First-principles data

When theta-aluminum oxide (C2/m, #12) (-3% biaxial strain in the (001) plane) is calculated with PBEsol, the longest distance from O to its first shell of neighbours is 1.947 Å and the strain normal to the (001) plane is 2.042 %.
We ran PBE on ordered Ge0.5Si0.5O2 (Fmmm, #69) (at 12 GPa) and found that its longest distance from O to its first shell of neighbours is 1.712 Å and its change in volume is -9.430 %.
When TiWO4 (Cmmm, #65) (-1.2% uniaxial strain along [001]) is calculated with PBE, the longest distance from O to its first shell of neighbours is 2.032 Å and the mean transverse strain is 0.356 %.
We ran PBE on VWO4 (Cmmm, #65) (-0.5% biaxial strain in the (010) plane) and found that its longest distance from O to its first shell of neighbours is 2.025 Å and its strain normal to the (010) plane is 0.189 %.
We ran PBE on Ba2Hf2O5S (Pmmm) and found that its longest distance from O to its first shell of neighbours is 2.389 Å.
When Ru2CaSrO6 (Amm2, #38) (-2% uniaxial strain along [010]) is calculated with PBEsol, the longest distance from O to its first shell of neighbours is 2.014 Å and the mean transverse strain is 0.506 %.
We ran PBE on vaterite calcium carbonate (Ama2 model) (at 5 GPa) and found that its longest distance from O to its first shell of neighbours is 1.297 Å and its change in volume is -8.326 %.
We ran PBE on ScAlO3 (Cm) (+2% biaxial strain in the (100) plane) and found that its longest distance from O to its first shell of neighbours is 2.200 Å and its strain normal to the (100) plane is -2.192 %.
We ran PBEsol on CuAgO (Cmme, #67) (at 10 GPa) and found that its longest distance from O to its first shell of neighbours is 1.817 Å and its change in volume is -15.42 %.
We ran PBE on NbTaAl2O8 (Cm, #8) (-2% biaxial strain in the (010) plane) and found that its longest distance from O to its first shell of neighbours is 2.152 Å and its strain normal to the (010) plane is 1.324 %.
We ran PBE on monoclinic WO3 (P21/c) (-1% uniaxial strain along [100]) and found that its longest distance from O to its first shell of neighbours is 1.982 Å and its mean transverse strain is 0.169 %.
We ran PBE on H4MnO2BrCl (Cm, #8) (+0.5% uniaxial strain along [010]) and found that its longest distance from O to its first shell of neighbours is 0.996 Å.
We ran PBEsol on ordered Mg0.5Zn0.5O (Pmc2_1, #26) (+0.8% uniaxial strain along [100]) and found that its longest distance from O to its first shell of neighbours is 1.989 Å and its mean transverse strain is -0.301 %.
When β-TaNO (P2_1/c, #14) (+3% uniaxial strain along [100]) is calculated with PBE, the longest distance from O to its first shell of neighbours is 2.147 Å and the mean transverse strain is -0.742 %.
We ran PBEsol on SnGeSi6O16 (C2, #5) (-2% biaxial strain in the (010) plane) and found that its longest distance from O to its first shell of neighbours is 1.768 Å and its strain normal to the (010) plane is 0.311 %.
When AlBiO3 (R3m, #160) (+3% biaxial strain in the (0001) plane, other dimensions held) is calculated with r2SCAN (remark: doubtful), the longest distance from O to its first shell of neighbours is 2.033 Å.